Calculated properties

| Crystal | Space group | System | Functional | Remark | Result |
|---|---|---|---|---|---|
| H/Ge(100)-(2×1) at 1 ML coverage (one H on each dimerized Ge) | - | band of the skeletal bend at N bonded to two C and Ge (mixed with the motion of the slab's own bonds; skeletal bend at Ge bonded to three Ge and N; the lower in wavenumber of 2 such; one mode per cell) at the reacting site after the step Ge-H* + Hf(NEtMe)4 → Ge-NEtMe* + HfH(NEtMe)3, supercell cross-section 1.3 nm² | PBEsol | the product may have lower forms | harmonic wavenumber 297 1/cm |
| reaction Ti(N(CH3)2)2Cl2* → Ti(CH3NCH2)(N(CH3)2)Cl2* + H* on Al-terminated γ-TiAl(110) precovered with 3.7 CH3CH(CH2)CH3 per nm² | - | cell cross-section 1.37 nm^2 | harmonic transition-state theory on RPBE//rev-vdW-DF2 | the surface itself rearranges; the barrier may be too high, as the path starts above the reactants' lowest state; the layer rearranges into a higher form than its reference, and a lower one may exist; may include a further rebuilding of the surface; may be too fast, as any rise to the separated fragments isn't counted; the reactant is unbound in this method, so this means little | log10(k_1/s⁻¹), forward step, T = 200 °C -21.8; log10(k_1/s⁻¹), forward step, T = 300 °C -15.8; log10(k_1/s⁻¹), forward step, T = 400 °C -11.6 |
| Ru2Si | Pnma | off-center O on Ru's site, 4c Ru position, closest atom Si at 2.44 Å | r²SCAN | not checked against measurements | defect formation energy relative to the lowest-energy O site at the Ru-rich limit where a native defect becomes spontaneous 0.78 eV; defect formation energy relative to the lowest-energy O site at the Si-rich limit where a native defect becomes spontaneous 0.19 eV; formation energy relative to the most stable O site, at the midpoint of the chemical potential range 0.44 eV |
| Ta(CH3)3Cl2* dissociation to Ta(CH3)2Cl2* and CH3* on the Al-terminated Al3Ta(110) surface at a precoverage of 17.9 Ta nm⁻² | - | cell cross-section 1.4 nm^2 | harmonic transition-state theory on rev-vdW-DF2 | this method missed its lab check on clean surfaces' barriers; it may split as it lands; may be too fast, as any rise to the separated fragments isn't counted; DFT didn't follow the whole path; further bonds break past the saddle | log10(k_1/s⁻¹), forward step, T = 200 °C 9.0; log10(k_1/s⁻¹), forward step, T = 300 °C 9.6; log10(k_1/s⁻¹), forward step, T = 400 °C 10.1 |
| Cl-terminated (-111) surface of monoclinic HfO2 with 9.2 Cl atoms per nm² | - | reaction Hf* + 4 Cl* + CNCH3(g) → Hf vacancy + HfCl4(CNCH3)(g) at a top Hf atom (originally bonded to 4 O and 3 Cl), 1.31 nm^2 surface supercell | HSE06-D3(BJ)//r²SCAN+rVV10 | not checked against measurements; includes the strain of a crowded layer; may include a rearrangement of the surface | ΔE_overall per atom removed 1.04 eV |
| an O vacancy holding one H in amorphous In-W oxide (In:W = 5:1) | - | mean over sites | DD-PBE0 + transition-state theory with r²SCAN prefactors | a learned potential made the glass; not checked against measurements; in r2SCAN it would probably ionise first at some sites | log10(k/s⁻¹) of the lowest-barrier metal-to-metal H hop at 100 °C, q = +1 -3.6; log10(k/s⁻¹) of the lowest-barrier metal-to-metal H hop at 250 °C, q = +1 1.3; log10(k/s⁻¹) of the lowest-barrier metal-to-metal H hop at 400 °C, q = +1 4.0 |
| gaseous Hf(OSiH2OSiH2(cyclo[CHCHCHCHCH]))(N(CH3)2)3 | - | - | ωB97X-D3(BJ) | - | permanent dipole moment 2.52 D |
| m-ZrO2 | - | pair made of a C-on-O substitution and a Hf-on-Zr substitution, charge +3, spin 1/2, on the O site with 3 Zr at a mean 2.09 Å, about C1 symmetry, nucleus: Hf with 6 O at 2.03 to 2.30 Å and 1 C at 2.46 Å, part of the defect, 2.46 Å from the atom with the most spin | PBEsol on HSE06 geometries | the isotropic part lacks core polarization | A_iso(¹⁷⁷Hf) 63.0 MHz; ¹⁷⁷Hf dipolar HFC A_dip (A∥ = A_iso + 2A_dip) 6.61 MHz |
| Q³ α-cristobalite SiO2(101) surface (4.9 SiOH nm⁻²) | - | band of the O-H stretch of OH bonded to two Hf (one mode per cell) at the reacting site after the step Hf-O-H* + Hf(NMe2)4 → Hf-O-Hf(NMe2)3* + HNMe2 (earlier: HfCl4 binds at O-H and loses Cl as HCl, then H2O replaces the grafted group's Cl with OH, releasing HCl (three times)), supercell cross-section 1.6 nm² | rev-vdW-DF2 | not checked against measurements; the product may have lower forms | IR band intensity per simulation cell (electric field along the surface normal) 1.2 km/mol |
| migration of B atoms along the symmetric Σ7 [-111] tilt grain boundary on the (321) plane in fcc Rh | - | - | PBEsol | the same calculation in r2SCAN missed its lab check | Q ∥ [-111] (incl. any defect formation) 1.31 eV; Q ∥ [1-45] (incl. any defect formation) 1.96 eV; activation energy in the easiest direction minus the bulk value -1.00 eV; Q_gb − Q_v + E_seg (minimum over directions, E_seg < 0 for segregation) -2.29 eV |
| HfZrO4 | Pc | F on O's site next to Sr on Hf's site, polar orthorhombic phase, Hf and Zr in alternate (001) planes, charge 0, spin 1/2, on the O site with 2 Hf and 1 Zr at a mean 2.11 Å, about C1 symmetry, nucleus: Zr with 7 O at 2.06 to 2.21 Å, 3.18 Å from the atom with the most spin | DD-PBE0 on HSE06 geometries | this charge is never the stable one; the defect's images may have set the spin's place | ⁹¹Zr quadrupole coupling constant C_Q 19.6 MHz; Voronoi atomic spin population ρ -0.006 electrons |
| amorphous In-Ga-Zn oxide (In:Ga:Zn = 1:1:4) | - | O atom (bonded to 4 Zn at 1.92 to 2.13 Å), defect-free, quenched sample 5 | HSE06 on r²SCAN geometries | such values missed their lab check; a learned potential made the glass | ¹⁷O NMR quadrupolar coupling parameter C_Q 2.31 MHz |
| transition state of the gas-phase silylation Pt(CH3)2(cod) + Si2Cl6 → Pt(SiCl3)(CH3)(cod) + SiCl3CH3 | - | singlet path, step 1 of 2; cod: 1,5-cyclooctadiene | ωB97X-D3(BJ) | - | imaginary frequency magnitude 79 1/cm; d(Pt–Si) of the additional bond between the reactants 3.09 angstrom; Mayer bond order of the additional Pt–Si bond between the two reactants 0.15; Hirshfeld fragment charge (first reactant) 0.38 e |
| bare Ta(110) | - | N atom (in C2H5N; bonded to 2 C, and to 3 Ta of the surface) of reacted SiMe2(NMe2)2 (split into C4H12NSi (on Ta), C2H5N (on Ta) and H (on Ta)), coverage 0.81 per nm² | RPBE ΔSCF on r²SCAN+rVV10 geometries | not checked against measurements; other products may be lower | N 1s CLS (reference: N bonded to 2 C and Si in gaseous BDMADMS, adsorbate-free surface WF added) -0.31 eV |
| clean silicon (001) surface with the 2×1 reconstruction | - | reaction H2O(g) → OH* + H* (dissociative adsorption) at facing atoms of two dimer rows (bare Si and bare Si), slab area 2.36 nm² per cell | HSE06-D3(BJ)//r²SCAN+rVV10 | a state with two lone dangling bonds may have a lower, spin-polarized form; its k-points omit Γ, so the gap may be too wide | calculated band gap E_g of the thin slab with its surface states in the product-adsorbed configuration 0.92 eV |
| amorphous In-Ga-O with In:Ga = 2:1 | - | O atom (bonded to 3 In and 1 Ga at 1.84 to 2.26 Å), melt-quench model no. 3, without defects | r²SCAN | such values missed their lab check; a learned potential made the glass | ¹⁷O NMR quadrupolar coupling parameter C_Q 2.43 MHz; asymmetry parameter η of the electric field gradient tensor 0.76 |
| Au | Fm-3m | dissolved Ca | r²SCAN | this method missed its lab check on differences between solutes | equilibrium vacancy-mechanism diffusion activation energy Q, measured from its lowest-energy site 0.76 eV |
| amorphous InGaZnO4 with a surface OH density of 6.9 nm⁻² | - | band of the O-H stretch of weakly hydrogen-bonded OH bonded to Ga (one mode per cell) at the reacting site before the step O-SiH2(NHtBu)* + H2O → O-SiH2(OH)* + tBuNH2 (earlier: SiH2(NHtBu)2 binds at O-H and loses NHtBu as tBuNH2), supercell cross-section 1.2 nm² | r²SCAN+rVV10 | one small patch, and a learned potential made the glass | mean bond distance of the stretching bonds 0.961 angstrom; bond-parallel Cartesian force constant k_∥ between the two bonded atoms 50.0 eV/Å²; H···C hydrogen-bond length 2.43 angstrom |
| CCCH2O adsorbed on the Ir(100) surface | - | - | optB88-vdW//rev-vdW-DF2 | the same calculation in rev-vdW-DF2 missed its lab check | formation energy (gas-phase references: CH4, H2O, H2) 3.45 eV |
| reactant complex (RC) for the ligand-exchange reaction ZrCl4 + Ga(CH3)3 → Zr(CH3)Cl3 + Ga(CH3)2Cl in the gas phase | - | multiplicity: singlet | ωB97M-V//ωB97X-D3(BJ) | not checked against measurements | enthalpy relative to the separated reactants at 298 K -38.4 kJ mol⁻¹ |
| gaseous SiH2ISiF2I | - | - | ωB97X-D3(BJ) | - | permanent dipole moment 1.44 D |
| zinc blende AlP | F-43m | Bi-on-P substitution | DD-RSH-CAM | - | no-phonon line energy for electron trapping by the defect in charge state +1 2.13 eV; relaxation energy E_rel (electron capture, initial charge +1) 0.35 eV; ⟨ħω⟩ (e⁻ capture, initial q = +1) 43 meV; lower bound to the Huang-Rhys S factor for electron capture at a centre in charge state +1 8.1; classical barrier for nonradiative electron capture in the +1 charge state 2.30 eV; luminescence band maximum for radiative capture of an electron by the defect with charge +1 1.79 eV |
| zinc blende GaP | - | Rh-on-Ga substitution | r²SCAN | this charge state isn't settled | nearest-neighbour Rh–P distance, charge state -1 2.28 angstrom; displacement of Rh from the lattice site in charge state -1 0.15 angstrom; nearest-neighbour Rh–P distance, charge state -2 2.28 angstrom; displacement of Rh from the lattice site in charge state -2 0.17 angstrom |
| SiC | F-43m | Sn on Si's site at the C core of the Lomer edge dislocation, Burgers vector 1/2⟨110⟩, line along ⟨110⟩, glide plane (001), core structure: 5/7 ring, one defect per 12.3 Å of line | HSE06 on r²SCAN geometries | not checked against measurements; the crystal between the cell's cores is strongly sheared | ground-state charge of the core-segregated defect with E_F at the middle of the band gap 0.00 e; most stable charge state in the bulk with the Fermi level at mid-gap 0.00 e |